- Ga₂O₃ (amorphous), O atom (bonded to 3 Ga; 2.44 Å from the defect) at an O vacancy with one H 2.6 Å away (charge -1; as H on metal; the missing O was bonded to 4 Ga; the metals nearest to the vacant site are Ga at 1.5 Å, Ga at 1.8 Å, Ga at 2.3 Å, Ga at 2.3 Å and Ga at 3.3 Å): HSE06 on r2SCAN geometries (remark: such values missed their lab check; a learned potential made the glass; metals trap two of the electrons) ¹⁷O quadrupolar coupling constant C_Q 7.59 MHz
- amorphous oxide of In and Ga in the atomic ratio 2:1, O atom (bonded to 4 In; 2.72 Å from the defect) at an O vacancy holding one H (charge +1; as H on metal; the missing O was bonded to 4 In; nearest metals In at 2.2 Å, In at 2.2 Å, In at 2.5 Å, In at 2.6 Å and Ga at 3.6 Å): HSE06 on r2SCAN geometries (remark: such values missed their lab check; a learned potential made the glass) ¹⁷O quadrupolar coupling constant C_Q -2.98 MHz
- amorphous oxide of In and Ga in the atomic ratio 1:2, O atom (bonded to 2 In and 2 Ga; 3.52 Å from the defect) at an O vacancy holding two H (charge +2; as one H on metal and a hydroxyl; the missing O was bonded to 1 In and 2 Ga; nearest metals Ga at 1.9 Å, In at 2.2 Å, Ga at 2.5 Å, Ga at 2.8 Å and Ga at 3.6 Å): LAK on r2SCAN geometries (remark: such values missed their lab check; a learned potential made the glass) ¹⁷O quadrupolar coupling constant C_Q 1.52 MHz
- amorphous InGaZnO_x (In/Ga/Zn molar ratio 3/1/2), O atom (bonded to 2 In and 2 Zn; 3.65 Å from the defect) at interstitial H (charge +1; as a hydroxyl; nearest metals In at 2.4 Å, In at 2.4 Å, Ga at 2.4 Å, Zn at 2.6 Å and Zn at 3.2 Å): r²SCAN (remark: such values missed their lab check; a learned potential made the glass; the sign means little, as η is near 1) ¹⁷O quadrupolar coupling constant C_Q 0.91 MHz, electric field gradient asymmetry parameter 0.94
- amorphous oxide of Ga and Zn in the atomic ratio 2:1, O atom (bonded to 2 Ga and 1 Zn; 3.08 Å from the defect) at an O vacancy (charge +2; the missing O was bonded to 2 Ga and 1 Zn; nearest metals Zn at 2.2 Å, Ga at 2.7 Å, Ga at 3.3 Å, Ga at 3.5 Å and Zn at 3.5 Å): r²SCAN (remark: such values missed their lab check; a learned potential made the glass) ¹⁷O quadrupolar coupling constant C_Q 6.59 MHz, electric field gradient asymmetry parameter 0.28
- amorphous In-Ga oxide (In:Ga = 1:5), O atom (bonded to 1 In and 2 Ga; 3.08 Å from the defect) at an O vacancy with two H 4.2 and 7.2 Å away (charge +2; as one H on metal and a hydroxyl; the missing O was bonded to 3 Ga; the metals nearest to the vacant site are Ga at 1.9 Å, Ga at 2.2 Å, Ga at 2.3 Å, Ga at 3.0 Å and Ga at 3.0 Å): LAK on r2SCAN geometries (remark: such values missed their lab check; a learned potential made the glass) ¹⁷O quadrupolar coupling constant C_Q 6.37 MHz
- amorphous InGaZnO_x (In/Ga/Zn molar ratio 1/4/1), O atom (bonded to 2 Ga and 1 Zn at 1.83 to 1.96 Å), quenched structure 4, no defects: LAK on r2SCAN geometries (remark: such values missed their lab check; a learned potential made the glass) ¹⁷O quadrupolar coupling constant C_Q 3.90 MHz
- amorphous In-Zn oxide (In:Zn = 2:1), O atom (bonded to 4 In; 3.98 Å from the defect) at interstitial H (charge -1; as a hydroxyl; nearest metals Zn at 2.4 Å, In at 2.6 Å, In at 2.7 Å, Zn at 2.8 Å and In at 2.9 Å): HSE06 on r2SCAN geometries (remark: such values missed their lab check; a learned potential made the glass; it may ionize in a larger cell; metals trap two of the electrons, and in HSE06 such forms are almost never as stable as charge +1; includes a lasting rearrangement of the glass) ¹⁷O quadrupolar coupling constant C_Q 2.34 MHz
- amorphous oxide of In and Zn in the atomic ratio 1:3, O atom (bonded to 2 In and 1 Zn; 3.08 Å from the defect) at an O vacancy with one H 3.9 Å away (charge -1; as H on metal; the missing O was bonded to 1 In and 3 Zn; the metals nearest to the vacant site are Zn at 1.5 Å, Zn at 1.7 Å, Zn at 1.8 Å, Zn at 2.6 Å and Zn at 2.9 Å): HSE06 on r2SCAN geometries (remark: such values missed their lab check; a learned potential made the glass; metals trap two of the electrons, and in HSE06 such forms are almost never as stable as charge +1) ¹⁷O quadrupolar coupling constant C_Q 5.12 MHz
- amorphous InGaZnO_x (In/Ga/Zn molar ratio 2/3/1), O atom (bonded to 2 In, 1 Ga and 1 Zn at 1.88 to 2.31 Å), quenched structure 8, no defects: r2SCAN with semicore states (remark: such values missed their lab check; a learned potential made the glass) ¹⁷O quadrupolar coupling constant C_Q 5.56 MHz
- amorphous InGaZnO_x (In/Ga/Zn molar ratio 1/3/6), O atom (bonded to 1 Ga and 2 Zn; 3.37 Å from the defect) at interstitial H (charge -1; as a hydroxyl; nearest metals Ga at 2.5 Å, Zn at 2.5 Å, In at 3.0 Å, In at 3.0 Å and Ga at 3.0 Å): r²SCAN (remark: such values missed their lab check; a learned potential made the glass; it may ionize in a larger cell; metals trap two of the electrons, and in HSE06 such forms are almost never as stable as charge +1) ¹⁷O quadrupolar coupling constant C_Q 4.44 MHz, electric field gradient asymmetry parameter 0.18
- amorphous In-Ga-Zn oxide (In:Ga:Zn = 2:1:1), O atom (bonded to 2 In, 1 Ga and 1 Zn; 2.87 Å from the defect) at an O vacancy holding one H (charge -1; as H on metal; the missing O was bonded to 3 In and 1 Zn; nearest metals In at 1.8 Å, In at 2.1 Å, Zn at 2.2 Å, In at 2.3 Å and Ga at 3.2 Å): r²SCAN (remark: such values missed their lab check; a learned potential made the glass; it may ionize in a larger cell; metals trap two of the electrons, and in HSE06 such forms are almost never as stable as charge +1) ¹⁷O quadrupolar coupling constant C_Q -3.50 MHz, electric field gradient asymmetry parameter 0.66
- amorphous InGaZnO_x (In/Ga/Zn molar ratio 3/2/1), O atom (bonded to 3 In and 1 Ga at 1.94 to 2.31 Å), quenched structure 4, no defects: r2SCAN with semicore states (remark: such values missed their lab check; a learned potential made the glass; the sign means little, as η is near 1) ¹⁷O quadrupolar coupling constant C_Q 1.52 MHz
- amorphous oxide of In and Ga in the atomic ratio 1:1, O atom (bonded to 1 In and 2 Ga; 2.74 Å from the defect) at interstitial H (charge -1; as a hydroxyl; nearest metals Ga at 2.3 Å, Ga at 2.5 Å, In at 2.6 Å, Ga at 2.6 Å and In at 2.9 Å): HSE06 on r2SCAN geometries (remark: such values missed their lab check; a learned potential made the glass; metals trap two of the electrons, and in HSE06 such forms are almost never as stable as charge +1; includes a lasting rearrangement of the glass) ¹⁷O quadrupolar coupling constant C_Q 6.19 MHz
- amorphous oxide of Ga and Zn in the atomic ratio 1:1, O atom (bonded to 2 Ga and 1 Zn; 2.64 Å from the defect) at an O vacancy (charge +2; the missing O was bonded to 2 Ga and 1 Zn; nearest metals Ga at 1.7 Å, Ga at 2.0 Å, Zn at 2.3 Å, Ga at 2.6 Å and Ga at 2.7 Å): LAK on r2SCAN geometries (remark: such values missed their lab check; a learned potential made the glass) ¹⁷O quadrupolar coupling constant C_Q 5.32 MHz
- amorphous oxide of Ga and Zn in the atomic ratio 5:1, O atom (bonded to 2 Ga and 1 Zn at 1.83 to 2.01 Å), quenched structure 3, no defects: LAK on r2SCAN geometries (remark: such values missed their lab check; a learned potential made the glass) ¹⁷O quadrupolar coupling constant C_Q 4.33 MHz
- amorphous oxide of Ga and Zn in the atomic ratio 1:2, O atom (bonded to 4 Zn; 3.14 Å from the defect) at an O vacancy (charge +2; the missing O was bonded to 1 Ga and 3 Zn; nearest metals Ga at 2.1 Å, Zn at 2.4 Å, Zn at 2.4 Å, Zn at 2.6 Å and Zn at 3.3 Å): HSE06 on r2SCAN geometries (remark: such values missed their lab check; a learned potential made the glass; includes a lasting rearrangement of the glass; the sign means little, as η is near 1) ¹⁷O quadrupolar coupling constant C_Q 1.76 MHz
- amorphous In-Zn oxide (In:Zn = 1:5), O atom (bonded to 1 In and 3 Zn; 3.83 Å from the defect) at an O vacancy holding two H (charge +2; as one H on metal and a hydroxyl; the missing O was bonded to 4 Zn; nearest metals Zn at 1.9 Å, Zn at 2.0 Å, Zn at 2.2 Å, Zn at 2.4 Å and Zn at 2.7 Å): LAK on r2SCAN geometries (remark: such values missed their lab check; a learned potential made the glass) ¹⁷O quadrupolar coupling constant C_Q 2.49 MHz
- amorphous InGaZnO_x (In/Ga/Zn molar ratio 1/2/1), O atom (bonded to 1 In and 2 Ga at 1.85 to 2.11 Å), quenched structure 7, no defects: r2SCAN with semicore states (remark: such values missed their lab check; a learned potential made the glass) ¹⁷O quadrupolar coupling constant C_Q 4.79 MHz
- amorphous InGaZnO_x (In/Ga/Zn molar ratio 5/1/3), O atom (bonded to 2 In and 1 Zn; to 2 In and 2 Zn without the defect; 1.32 Å from the defect) at interstitial H (charge -1; as a hydroxyl; nearest metals Ga at 2.3 Å, Zn at 2.4 Å, In at 2.7 Å, Zn at 2.8 Å and In at 2.9 Å): r²SCAN (remark: such values missed their lab check; a learned potential made the glass; it may ionize in a larger cell; metals trap two of the electrons, and in HSE06 such forms are almost never as stable as charge +1; includes a lasting rearrangement of the glass) ¹⁷O quadrupolar coupling constant C_Q -2.95 MHz, electric field gradient asymmetry parameter 0.23
- amorphous In-Ga oxide (In:Ga = 3:1), O atom (bonded to 4 In; 3.89 Å from the defect) at interstitial H (charge -1; as a hydroxyl; nearest metals Ga at 2.3 Å, In at 2.7 Å, In at 2.8 Å, In at 2.9 Å and In at 3.1 Å): LAK on r2SCAN geometries (remark: such values missed their lab check; a learned potential made the glass; metals trap two of the electrons, and in HSE06 such forms are almost never as stable as charge +1; includes a lasting rearrangement of the glass) ¹⁷O quadrupolar coupling constant C_Q 1.63 MHz
- amorphous In-Ga-Zn oxide (In:Ga:Zn = 3:1:1), O atom (bonded to 3 In at 2.09 to 2.17 Å), defect-free, quenched sample 6: r2SCAN with semicore states (remark: such values missed their lab check; a learned potential made the glass) ¹⁷O quadrupolar coupling constant C_Q 5.34 MHz
- amorphous InGaZnO_x (In/Ga/Zn molar ratio 5/1/6), O atom (neighbours Zn at 1.93 Å (which has 4 O), Zn at 2.10 Å (4 O), In at 2.13 Å (5 O), In at 2.42 Å (4 O); 3.05 Å from the defect) at an O vacancy with one H 2.5 Å away (charge -1; as H on metal; the missing O was bonded to 2 In and 2 Zn; the metals nearest to the vacant site are In at 1.6 Å, In at 1.9 Å, In at 2.5 Å, Zn at 2.5 Å and Zn at 2.8 Å): LAK on r2SCAN geometries (remark: such values missed their lab check; a learned potential made the glass; it may ionize in a larger cell; metals trap two of the electrons, and in HSE06 such forms are almost never as stable as charge +1; includes a lasting rearrangement of the glass) ¹⁷O quadrupolar coupling constant C_Q -2.36 MHz, electric field gradient asymmetry parameter 0.64
- amorphous InGaZnO_x (In/Ga/Zn molar ratio 4/1/1), O atom (bonded to 4 In; 3.20 Å from the defect) at interstitial H (charge +1; as a hydroxyl; nearest metals In at 2.5 Å, In at 2.5 Å, In at 2.8 Å, In at 3.0 Å and In at 3.3 Å): LAK on r2SCAN geometries (remark: such values missed their lab check; a learned potential made the glass) ¹⁷O quadrupolar coupling constant C_Q -2.08 MHz